{"formula": "orthorhombic Cd3AsCl3", "sg": "Pnma", "case": "Cl vacancy defect", "xc": "the study of a defect in DD-RSH-CAM (on r2SCAN+rVV10's structures)", "depth of the defect donor level below the conduction band edge (DD-RSH-CAM functional) [eV]": 0.76, "defect acceptor level above the VBM (DD-RSH-CAM) [eV]": 2.45, "distance of the deepest anion-vacancy transition level from the closest band edge in DD-RSH-CAM [eV]": 0.76}
{"formula": "NaMgPt6Ag2B2", "sg": "P6/mmm", "case": "(0001) surface, slab: large", "xc": "r2SCAN", "E_ads(H) from r2SCAN [eV]": -0.40, "E_ads(S) from r2SCAN [eV]": -1.14, "hydrogen adsorption energy minus sulfur adsorption energy with the r2SCAN meta-GGA functional [eV]": 0.75}
{"formula": "La2Pt6Si", "sg": "P4mm", "xc": "LDA", "formation energy from the elements [eV per atom]": -0.99}
{"formula": "orthorhombic YbNiIn2(135) slab", "sg": "Cmcm", "xc": "r2SCAN", "adsorption energy of intact CH4 (r²SCAN) [eV]": -0.27}
{"formula": "tetragonal ZrTaN", "sg": "P4/nmm", "xc": "r2SCAN", "average volume per atom [Å³/atom]": 14.2}
{"formula": "LiSr2Nb5O10", "sg": "Cmc21", "xc": "DD-RSH-CAM with spin-orbit coupling", "calculated excess of the smallest direct bandgap over the fundamental bandgap at the DD-RSH-CAM level [eV]": 0.35}
{"formula": "monoclinic Ge3MoTe3O2F16", "sg": "C2", "xc": "r2SCAN+D4", "total magnetic moment per atom [μB/atom]": 0.00}
{"formula": "tetragonal HfCu(110) slab", "sg": "P4/nmm", "xc": "PBEsol", "E_surf [J/m2]": 1.94}
{"formula": "Co2Al3Te8", "sg": "P-3m1", "xc": "r2SCAN+rVV10", "average volume per atom [Å³/atom]": 27.7}
{"formula": "hexagonal LuPtP(0001) slab", "sg": "P-6m2", "xc": "r2SCAN", "E_surf [J/m2]": 1.69}
{"formula": "cubic Cs2KYH6", "sg": "Fm-3m", "xc": "r2SCAN", "formation energy from the elements [eV per atom]": -0.40}
{"formula": "rhombohedral ordered AlSb0.5As0.5", "sg": "R3m", "xc": "r2SCAN+rVV10", "calculated band gap [eV]": 0.93}
{"formula": "CrB-type ZrNi", "xc": "r2SCAN, from the Fermi surface", "mean plasma energy ħω_p [eV]": 3.69}
{"formula": "rhombohedral Zr2Be2C3(01-15) slab", "sg": "R-3m", "xc": "r2SCAN", "E_surf [J/m2]": 1.53}
{"formula": "tetragonal TaNbSn", "sg": "P4/nmm", "xc": "r2SCAN", "formation energy from the elements [eV per atom]": -0.04}
{"formula": "rhombohedral Cs4Rb8Cu12SbO4(AsO4)7", "sg": "R3m", "xc": "r2SCAN", "elastic shear modulus [GPa]": 14, "elastic modulus [GPa]": 34}